DFT results

In6Se5S, isolated sheet, isotropic in-plane strain of +2% / PBE0@PBE / theoretical smallest direct gap 2.597 eV